formula & symmetry & case & method & remark & result \\
\hline
rhombohedral barium metatitanate & - & B atom occupying an O lattice site & DFT-HSE06 & an unsure finite-size correction & emission linewidth at 300 K for hole capture by the +4 charge state 0.67 eV \\
3C-SiC & F-43m & Na on Si's site & DD-RSH-CAM & - & emission linewidth at 300 K for hole capture by the -1 charge state 0.40 eV \\
AlAs (aluminium arsenide) & - & vanadium atom occupying an Al lattice site & DD-RSH-CAM & this method missed its lab check on levels & emission linewidth at 300 K for hole capture by the -1 charge state 0.28 eV \\
beta-Si3N4 & P63/m & Mn on Si's site & DFT-HSE06 & this method missed its lab check on levels & emission linewidth at 300 K for hole capture by the -2 charge state 0.69 eV \\
polar orthorhombic hafnium(IV) oxide & No. 29 & K atom occupying a Hf lattice site & DD-RSH-CAM & a charge may not be stable & emission bandwidth at 300 K for electron capture by a center of charge -2 0.85 eV \\
monoclinic YAl₃N₄ & No. 8 & Ti atom occupying an Al lattice site, chemically ordered alloy, 2a site, 4 N neighbors, mean bond length 1.95 Å & DFT-HSE06 & this method missed its lab check on levels & emission linewidth at 300 K for hole capture by the 0 charge state 0.64 eV \\
monoclinic Al₇BN₈ & No. 8 & Ti atom occupying an Al lattice site, ordered-alloy cell, site 4b, N coordination number 4, mean interatomic distance to these N atoms 1.90 Å & DFT-HSE06 & this method missed its lab check on levels & emission linewidth at 300 K for hole capture by the 0 charge state 0.67 eV \\
BN & F-43m & interstitial Mo & DFT-HSE06 & a lower state may be missing; not converged with the cell's size; this method missed its lab check on levels & emission bandwidth at 300 K for electron capture by a center of charge +1 0.64 eV \\
cubic diamond (carbon) & - & Ag in an interstitial position & DFT-HSE06 & a lower state may be missing; not converged with the cell's size; this method missed its lab check on levels & emission bandwidth at 300 K for electron capture by a center of charge +1 0.54 eV \\
alpha-Al2O3 & R-3c & H on O's site & DD-RSH-CAM & the carriers may be the host's own; a charge may not be stable; this method missed its lab check on levels & emission linewidth at 300 K for hole capture by the 0 charge state 1.16 eV \\
rutile titanium(IV) oxide & No. 136 & W atom occupying a Ti lattice site & DFT-HSE06 & a charge may not be stable & emission linewidth at 300 K for hole capture by the +1 charge state 0.74 eV \\
monoclinic zirconium(IV) oxide & No. 14 & Ti atom occupying a Zr lattice site & DFT-HSE06 & this method missed its lab check on levels & emission linewidth at 300 K for hole capture by the -1 charge state 0.68 eV \\
rhombohedral ordered PbZr₀.₅Ti₀.₅O₃ & No. 160 & Ru in an interstitial position & DFT-HSE06 & a lower state may be missing; this method missed its lab check on levels & emission linewidth at 300 K for hole capture by the +1 charge state 0.48 eV \\
molybdenite (moly disulfide) & No. 194 & Cr atom occupying a Mo lattice site & DFT-HSE06 & this method missed its lab check on levels & emission linewidth at 300 K for hole capture by the -1 charge state 0.21 eV \\
monoclinic ordered In₀.₁₂₅Al₀.₈₇₅N & No. 8 & Ni atom occupying an In lattice site, chemically ordered alloy & DFT-HSE06 & this method missed its lab check on levels & emission linewidth at 300 K for hole capture by the -1 charge state 0.56 eV \\
monoclinic ordered Ga₀.₁₂₅Al₀.₈₇₅N & No. 8 & Ru in an interstitial position, chemically ordered alloy & DD-RSH-CAM & a lower state may be missing; this method missed its lab check on levels & emission linewidth at 300 K for hole capture by the +1 charge state 0.73 eV \\